Computed values

We ran DFT-PBEsol on random substitution of molybdenum by aluminum in Mo in Im-3m, No. 229 (12.0 defects per 100 lattice sites) and found that its shortest Al–Al distance is 2.70 Å, its minimum interatomic distance r_min for Al-Mo pairs is 2.67 Å and its shortest Mo–Mo distance is 2.59 Å.
We ran DFT-PBEsol on randomly placed Al vacancies in TiAl in P4/mmm (5.9 per 100 lattice sites, or 12% of the Al sites) and found that its shortest Al–Al distance is 2.69 Å, its minimum interatomic distance r_min for Al-Ti pairs is 2.69 Å and its shortest Ti–Ti distance is 2.72 Å.
When randomly placed Al atoms on Re sites in Re2Al in I4/mmm (6.2 per 100 lattice sites, or 9% of the Re sites) is calculated with DFT-PBEsol, the shortest Al–Al distance is 2.60 Å, the minimum interatomic distance r_min for Al-Re pairs is 2.56 Å and the shortest Re–Re distance is 2.52 Å.
When chemical (antisite) disorder in RhAl in Pm-3m, No. 221 (long-range order parameter S = 0.51, with 1 fully ordered and 0 fully disordered) is calculated with DFT-PBEsol (remark: the lattice partly rebuilt itself on relaxing; a cell changed shape, which a film might not allow; not fully relaxed), the shortest Al–Al distance is 2.52 Å, the minimum interatomic distance r_min for Al-Rh pairs is 2.34 Å and the shortest Rh–Rh distance is 2.52 Å.
When antisite disorder in Cu3Al in Pmmn (long-range order parameter 0.75, where 1 is ordered and 0 random) is calculated with DFT-PBEsol, the shortest Al–Al distance is 2.61 Å, the minimum interatomic distance r_min for Al-Cu pairs is 2.47 Å and the shortest Cu–Cu distance is 2.49 Å.
When amorphous Ni5Al3 (melt-quenched) is calculated with DFT-PBEsol (remark: a learned potential made the glass), the shortest Al–Al distance is 2.52 Å, the shortest d(Al–Ni) is 2.21 Å and the shortest Ni–Ni distance is 2.24 Å.
We ran DFT-PBEsol on vacancies created by randomly removing Al atoms in IrAl in Pm-3m, No. 221 (defect-to-lattice-site ratio 11.8:100, corresponding to 24% of the aluminum positions) and found that its shortest Al–Al distance is 2.69 Å, its minimum interatomic distance r_min for Al-Ir pairs is 2.43 Å and its shortest Ir–Ir distance is 2.42 Å.
We ran DFT-PBEsol on random substitution of aluminum by molybdenum in Mo3Al in Pm-3n, No. 223 (defect-to-lattice-site ratio 12.0:100, corresponding to 48% of the aluminum positions) and found that its shortest Al–Al distance is 4.24 Å, its minimum interatomic distance r_min for Al-Mo pairs is 2.73 Å and its shortest Mo–Mo distance is 2.44 Å.
We ran DFT-PBEsol on random substitution of tantalum by aluminum in TaC in Fm-3m, No. 225 (defect-to-lattice-site ratio 2.9:100, corresponding to 6% of the tantalum positions) and found that its shortest Al–Al distance is 3.05 Å, its minimum interatomic distance r_min for Al-Ta pairs is 3.08 Å, its minimum interatomic distance r_min for Al-C pairs is 2.14 Å, its shortest Ta–Ta distance is 3.10 Å, its minimum interatomic distance r_min for Ta-C pairs is 2.19 Å and its shortest C–C distance is 3.03 Å.
We ran DFT-PBEsol on vacancies created by randomly removing Al atoms in ScAl in Pm-3m, No. 221 (defect-to-lattice-site ratio 6.1:100, corresponding to 12% of the aluminum positions) and found that its shortest Al–Al distance is 2.87 Å, its minimum interatomic distance r_min for Al-Sc pairs is 2.79 Å and its shortest Sc–Sc distance is 3.07 Å.